When LiLaMn2F8 (lithium lanthanum manganese fluoride) (space group I422) is calculated with DFT (r2SCAN), the maximum spin magnetic moment on a single atom is 4.640 μ_B.

When brizziite (NaSbO3) (+1% biaxial strain in the (0001) plane) is calculated with DFT (r2SCAN), the orientationally averaged effective hole mass (harmonic average) is 4.412 mₑ, the total energy per atom referenced to zero strain is 2.383 meV atom⁻¹ and the average of the two in-plane principal stresses (tension taken as positive) is 2.908 GPa.